Simulation summary

r2SCAN+SOC gives the V_Pd[0] defect (site 2 of 3) in Cu₆LaPd₆ (C2/m, monoclinic) (26 atoms/cell) an electronic DOS in a window of about ±0.4 eV centered on the Fermi energy of 0.310 states/eV per atom.

HSEsol predicts that CuGa₃In(010) (P2₁/m, monoclinic) (7.8 Å thick film) (remark: doubtful: it includes the strain energy of another functional's geometry) has a surface energy per unit area of 0.80 J m⁻².

r²SCAN gives CrMo₃N₆Ta₂ (C2/m, monoclinic) an electronic DOS in a window of about ±0.4 eV centered on the Fermi energy of 0.396 states/eV per atom.

HSE predicts that BiIn₃S₆(010) (P2₁/m, monoclinic) (7.7 Å thick film) has an IP of 6.71 eV.

MS-PBEl gives HfNiP(112̄0) (P6₃/mmc, hexagonal) (7.4 Å thick film) an E_vac − EF of 3.88 eV.

WC gives Ba₂CuLiP₂(112̄0) (P6̄m2, hexagonal) (10.7 Å thick film) an EA of 1.91 eV.

GGA-PBEsol predicts that the (010) surface of Ag2Al (P21/m) (10.4 Å film) has an E_vac − EF of 4.22 eV.

r²SCAN gives Ge₂IrPd (Pmn2₁, orthorhombic) an incompressibility of 169 GPa.

HLE17 gives Li₁₆Na₁₅PbS₁₆ (I4mm, tetragonal) a maximum atom-resolved spin moment of 0.321 Bohr magnetons.

rigid-ion Morse (force field) gives O₃TiZn(010) (Cmc2₁, orthorhombic) (13.7 Å thick film) a surface energy per unit area of 1.38 J m⁻².

WC gives AlCu₂Sc (Fm3̄m, cubic) an electronic DOS in a window of about ±0.4 eV centered on the Fermi energy of 0.398 states/eV per atom.

HSE gives In6AsSb5 (P4mm) an electronic DOS in a window of about ±0.4 eV centered on the Fermi energy of 0.350 states/eV per atom.

r2SCAN+rVV10 predicts that a two-dimensional crystal of H₂S₂SeTh₂ (R3̄m, rhombohedral) (number of layers: 1) has an EA of 4.42 eV.

r²SCAN predicts that N substituting for S in Sc2GeS (R-3m) (1 in 7) has an electronic DOS in a window of about ±0.4 eV centered on the Fermi energy of 0.340 states/eV per atom.

GGA-PBEsol gives the Rh_Pt defect (site 2 of 2) in Pt₄S₁₀Sn (P1̄, triclinic) (1 of 8 replaced) a computed width of the largest electronic gap close to EF of 0.616 eV and a computed HOMO-LUMO energy gap ΔEHL of 0.000 eV.

r2SCAN+rVV10 predicts that La2ScPdO6 (C2/m) (remark: doubtful: the average over energy may be far from the value at the Fermi level itself, and can even change the other way) has an electronic DOS in a window of about ±0.4 eV centered on the Fermi energy of 0.248 states/eV per atom.